DFT results

Within DFT (r2SCAN), cubic Mo-Zn compound MoZn3 (Pm-3m, no. 221) is found to have a unscreened plasma energy of free electrons of 4.02 eV, a lowest plasmon of 15.49 eV, a sunlight absorbed by an opaque piece of 56 %, a daylight through a 10 nm film of 31 % and a mean interband ε2 from 800 to 2500 nm of 11.

monoclinic In-Ga compound InGa (C2/m, no. 12) was studied in DFT (r2SCAN), where its unscreened plasma energy of free electrons equals 8.98 eV, its least unscreened plasma energy over polarisations equals 8.49 eV, its lowest plasmon equals 12.18 eV, its plasmonic quality −ε1/ε2 at 633 nm equals 0.99, its sunlight absorbed by an opaque piece equals 16 % and its daylight through a 10 nm film equals 11 %.

Within DFT (r2SCAN), orthorhombic Mg-Ga-Al compound Mg2GaAl2 (Cmmm, no. 65) is found to have a unscreened plasma energy of free electrons of 8.96 eV, a least unscreened plasma energy over polarisations of 8.47 eV, a lowest plasmon of 13.65 eV, a plasmonic quality −ε1/ε2 at 633 nm of 1.5, a sunlight absorbed by an opaque piece of 16 % and a daylight through a 10 nm film of 12 %.

HfPtAu (P4/nmm) was studied in DFT (r2SCAN), where its unscreened plasma energy of free electrons equals 4.43 eV, its least unscreened plasma energy over polarisations equals 3.61 eV, its lowest plasmon equals 11.68 eV, its sunlight absorbed by an opaque piece equals 55 %, its daylight through a 10 nm film equals 30 % and its width of hyperbolic range equals 0.00 eV.

tetragonal lanthanum copper indium germanide LaCu2InGe (P4/nmm, no. 129) was studied in DFT (r2SCAN), where its unscreened plasma energy of free electrons equals 4.96 eV, its least unscreened plasma energy over polarisations equals 4.46 eV, its lowest plasmon equals 13.18 eV, its sunlight absorbed by an opaque piece equals 44 %, its daylight through a 10 nm film equals 28 % and its width of hyperbolic range equals 0.00 eV.

hexagonal Cu-Ti-Al compound Cu2TiAl (P6_3/mmc, no. 194) was studied in DFT (r2SCAN), where its unscreened plasma energy of free electrons equals 3.25 eV, its least unscreened plasma energy over polarisations equals 3.04 eV, its lowest plasmon equals 14.12 eV, its sunlight absorbed by an opaque piece equals 48 %, its daylight through a 10 nm film equals 22 % and its width of hyperbolic range equals 0.00 eV.

cubic La-Zn compound La7Zn (Fm-3m, no. 225) was studied in DFT (r2SCAN), where its unscreened plasma energy of free electrons equals 3.07 eV, its lowest plasmon equals 9.46 eV, its plasmonic quality −ε1/ε2 at 633 nm equals 0.94, its sunlight absorbed by an opaque piece equals 24 %, its daylight through a 10 nm film equals 18 % and its mean interband ε2 from 800 to 2500 nm equals 78.

Within DFT (r2SCAN), tetragonal W-Pt-Au compound WPt2Au (P4/mmm, no. 123) is found to have a unscreened plasma energy of free electrons of 6.07 eV, a least unscreened plasma energy over polarisations of 5.62 eV, a plasmonic quality −ε1/ε2 at 633 nm of 0.29, a sunlight absorbed by an opaque piece of 34 %, a daylight through a 10 nm film of 18 % and a width of hyperbolic range of 0.00 eV.

Within r²SCAN+rVV10, trigonal LiMn3Se2S4 (P-3m1, no. 164) is found to have a unscreened plasma energy of free electrons of 2.34 eV, a least unscreened plasma energy over polarisations of 1.76 eV, a lowest plasmon of 20.50 eV, a sunlight absorbed by an opaque piece of 59 %, a daylight through a 10 nm film of 37 % and a width of hyperbolic range of 0.00 eV.

tetragonal Zn-In compound Zn8In (I4/mmm, no. 139) was studied in DFT (r2SCAN), where its unscreened plasma energy of free electrons equals 11.12 eV, its least unscreened plasma energy over polarisations equals 11.05 eV, its lowest plasmon equals 11.85 eV, its plasmonic quality −ε1/ε2 at 633 nm equals 9.9, its sunlight absorbed by an opaque piece equals 8 % and its daylight through a 10 nm film equals 26 %.

Within DFT (r2SCAN), monoclinic Ta-Rh-Pt compound Ta2Rh2Pt (C2/m, no. 12) is found to have a unscreened plasma energy of free electrons of 4.03 eV, a least unscreened plasma energy over polarisations of 3.72 eV, a lowest plasmon of 13.56 eV, a sunlight absorbed by an opaque piece of 39 %, a daylight through a 10 nm film of 16 % and a width of hyperbolic range of 0.00 eV.

Within r²SCAN+rVV10, rhombohedral calcium copper silicide Ca2CuSi (R3m, no. 160) is found to have a unscreened plasma energy of free electrons of 3.52 eV, a least unscreened plasma energy over polarisations of 2.11 eV, a lowest plasmon of 11.34 eV, a plasmonic quality −ε1/ε2 at 633 nm of 0.23, a sunlight absorbed by an opaque piece of 43 % and a daylight through a 10 nm film of 45 %.